Task: estimate the r²SCAN result for an O atom (bonded to 2 In and 2 Ga; 3.92 Å from the defect) at interstitial H (charge -1; as a hydroxyl; nearest metals Ga at 2.4 Å, In at 2.5 Å, In at 2.8 Å, In at 3.2 Å and Zn at 3.3 Å) in InGaZnO4 (amorphous, quench rate = 3 K/ps) (remark: such values missed their lab check; a learned potential made the glass; it may ionize in a larger cell; metals trap two of the electrons, and in HSE06 such forms are almost never as stable as charge +1; includes a lasting rearrangement of the glass; the sign means little, as η is near 1).
Answer: electric quadrupole coupling constant C_Q of the O-17 nucleus 2.09 MHz and η (EFG) 0.99